Within DFT-PBEsol, InGaAl₂O₆ (R-3) (uniaxially strained by -1% along [0001]) is found to have a volume of 11 Å³/atom. Within DFT-r2SCAN, CaMgO2 (Pmmn) (+0.8% biaxial strain in the (001) plane) is found to have a lattice constant a of 3.173 Å, a lattice constant b of 4.635 Å, a lattice constant c of 6.373 Å, a density of 3.415 g/cm³, a mean distance to the nearest neighbour of 2.181 Å and a shortest distance from Ca to its first shell of neighbours of 2.309 Å. PdGe (P213) was studied in DFT-PBEsol, where its lowest optical phonon at the zone centre (negative if imaginary) equals 65.00 cm⁻¹. TaWNb (Amm2) was studied in DFT-PBEsol, where its formation energy equals 0.0 eV/atom. Within WC, Ti₂GaN (R-3m) (+2.25% shear, axes [1-100] and [0001]) is found to have a density of states within about 0.2 eV of the Fermi level of 0.430 states/eV per atom and a mean Fermi velocity of 3.284 10⁵ m/s. Within DFT-r2SCAN, Mg2SnGeN4 (Pmn21) (-1% uniaxial strain along [100]) is found to have a static dielectric constant of 9. VAl (P2₁/m) was studied in DFT-r2SCAN, where its electron-phonon coupling constant λ equals 0.320 and its electrons' mean free path at 300 K equals 6.323 nm. LiMg₂NS (P4/mmm) was studied in DFT-PBEsol (remark: without LO-TO splitting), where its highest zone-center phonon frequency equals 680 cm-1. Within DFT-r2SCAN, Mg₂Sn₂P₃As (C2) (+2.25% (001) biaxial strain) is found to have a lowest optical phonon at the zone centre (negative if imaginary) of 84.41 cm⁻¹. Within r2SCAN+D3(BJ), Sb4S3SeTe2 (R3m) is found to have a computed smallest direct gap of 0.307 eV. Sr₂SeH₂ (I4/mmm) was studied in DFT-r2SCAN, where its mean electron effective mass equals 0.45 m_e. Within r2SCAN+D3(BJ)-ATM, Cs₂SrMg₂S₄ (C2/m) (remark: without LO-TO splitting) is found to have a highest zone-center phonon frequency of 397 cm-1. Within DD-r2SCANH, rhombohedral Al4C3 (R-3m) (-1.5% uniaxial strain along [1-100]) is found to have a computed smallest direct gap of 3.122 eV. ZrNbTiN3 (P6322) was studied in MS-B86bl, where its formation energy equals -1.1 eV/atom. Within DFT-r2SCAN, orthorhombic perovskite barium titanium oxide (+1.5% shear, axes [001] and [010]) is found to have an energy relative to the unstrained cell of 0.171 meV/atom and a shear stress of 0.280 GPa. Within HISS, Rb₂YH₅ (I4mm) is found to have a computed smallest direct gap of 4.510 eV.